unpassivated Ge(100) p(2×2) surface with buckled dimers, reaction SiH(NMe2)3 → SiH(NMe2)2* + NMe2* (dissociative adsorption), A = 1.28 nm² per surface cell by transition-state theory on HSE06-D3(BJ)//r2SCAN+rVV10 (remark: r2SCAN+rVV10 missed its lab check on barriers; a higher saddle may lie on the way) => log₁₀ of the first-order rate constant for reaction from the adsorbed state, in s⁻¹, at 100 °C -0.1, log₁₀ of the first-order rate constant for reaction from the adsorbed state, in s⁻¹, at 200 °C 2.6, log₁₀ of the first-order rate constant for reaction from the adsorbed state, in s⁻¹, at 300 °C 4.4, log₁₀ of the first-order rate constant for reaction from the adsorbed state, in s⁻¹, at 400 °C 5.6
SiO₂(101) surface (α-cristobalite) bearing 4.9 OH/nm² as single silanols, reaction O-Cu(acac)* + HCOOH → O-Cu(O2CH)* + Hacac (co-reactant's ligand exchange; following O-H* + Cu(acac)2 → O-Cu(acac)* + Hacac; the grafted Cu is bonded to one O of the surface), A = 1.63 nm² per surface cell by transition-state theory on ωB97M-V//r2SCAN+rVV10 (remark: r2SCAN+rVV10 missed its lab check on barriers; a higher saddle may lie on the way; the products lie above the transition state) => log₁₀ of the first-order rate constant for reaction from the adsorbed state, in s⁻¹, at 100 °C -0.4, log₁₀ of the first-order rate constant for reaction from the adsorbed state, in s⁻¹, at 200 °C 2.5, log₁₀ of the first-order rate constant for reaction from the adsorbed state, in s⁻¹, at 300 °C 4.4, log₁₀ of the first-order rate constant for reaction from the adsorbed state, in s⁻¹, at 400 °C 5.7
β-Si₃N₄(0001) with respective NH₂ and NH surface densities of 6.0 and 6.0 nm⁻², reaction N-Zr(NH2)2(NMe2)* + NH3 → N-Zr(NH2)3* + HNMe2 (co-reactant's ligand exchange; following N-H* + Zr(NMe2)4 → N-Zr(NMe2)3* + HNMe2 and then N-Zr(NMe2)3* + NH3 → N-Zr(NH2)(NMe2)2* + HNMe2 and then N-Zr(NH2)(NMe2)2* + NH3 → N-Zr(NH2)2(NMe2)* + HNMe2; the grafted Zr is bonded to one N, one NH and one NH2 of the surface), in-plane supercell area of 1.50 nm² by transition-state theory on r2SCAN+rVV10 (remark: this method missed its lab check on barriers; the products lie above the transition state) => log10 of the first-order rate constant in s⁻¹ for barrier crossing from the adsorbed state at 300 °C 6.6, log10 of the first-order rate constant in s⁻¹ for barrier crossing from the adsorbed state at 400 °C 7.5